1. VB3 [C2/m, #12], neutral vanadium vacancy, 24-atom simulation cell, V-rich chemical potentials: DFT (PBEsol) formation energy 5.03 eV
2. Ta2NbC3 [P-3m1, #164], neutral C vacancy (site 3 of 3), 48-site supercell, all Δμ = 0 relative to the elemental phases: DFT (PBEsol) (remark: doubtful) formation energy 0.53 eV
3. SnTeS4, neutral Te-on-S antisite defect (next to 1 Sn and 2 Te) in a sheet, 36-site supercell, all Δμ = 0 relative to the elemental phases: PET-OMAD-S (machine-learned potential) formation energy 0.34 eV
4. Tl6SBr4 [P4/mnc, #128], neutral S vacancy, 44-site supercell, all Δμ = 0 relative to the elemental phases: DFT (PBEsol) formation energy 2.29 eV
5. K2Pb2Ge2O7 [P-3], neutral O vacancy (2-fold site), 26-atom cell, from the pure elements: r²SCAN+D3(BJ) (remark: doubtful: it includes the strain energy of another functional's geometry) formation energy 3.79 eV
6. YPd4P2 [P42/mnm], neutral Y vacancy, 28-atom cell, from the pure elements: PET-OMat-S (machine-learned potential) formation energy 3.81 eV
7. MgZrPd [P31m, #157], neutral Mg vacancy, 27-site supercell, all Δμ = 0 relative to the elemental phases: r²SCAN+SOC (remark: doubtful: it includes the strain energy of another functional's geometry) formation energy 0.26 eV
8. BaCuAsS4 [I-4, #82], neutral S self-interstitial, 28-site supercell, all Δμ = 0 relative to the elemental phases: DFT (PBEsol) formation energy 0.02 eV
9. Mg6Pt5Au [P2/m, #10], neutral N at an interstitial site, 24-site supercell, all Δμ = 0 relative to the elemental phases: DFT (PBEsol) formation energy 1.52 eV
10. HfCoAl5 [P4/mmm, #123], neutral Hf-on-Al antisite defect (12-fold site), 28-site supercell, all Δμ = 0 relative to the elemental phases: mBEEF formation energy 0.71 eV
11. YPd5Ga [P4/mmm, #123], neutral Ga self-interstitial, 28-site supercell, all Δμ = 0 relative to the elemental phases: DFT (PBEsol) formation energy -2.25 eV
12. Hf3PtCu2Zn3 [P31m, #157], neutral Pt-on-Zn antisite defect, 27-site supercell, all Δμ = 0 relative to the elemental phases: r²SCAN+D3(BJ) (remark: doubtful: it includes the strain energy of another functional's geometry) formation energy -1.05 eV
13. KBe4As3 [P4/mmm, #123], neutral Be vacancy, 32-site supercell, all Δμ = 0 relative to the elemental phases: PET-OMat-S (machine-learned potential) formation energy 0.77 eV
14. YPtPdIn [P-3m1, #164], neutral Y-on-In antisite defect (next to 6 Pd), 32-site supercell, all Δμ = 0 relative to the elemental phases: hybrid DFT (HSE06) (remark: doubtful: it includes the strain energy of another functional's geometry) formation energy -0.06 eV
15. Hf2ZrAl [P4/mmm, #123], neutral Al-on-Zr antisite defect, 32-site supercell, all Δμ = 0 relative to the elemental phases: r²SCAN+SOC (remark: doubtful: it includes the strain energy of another functional's geometry) formation energy -0.26 eV
16. Ga4Al2PAs5 [Pm], neutral Ga vacancy (site 2 of 4), 24-atom cell, from the pure elements: AM05 (remark: doubtful: it includes the strain energy of another functional's geometry) formation energy 3.59 eV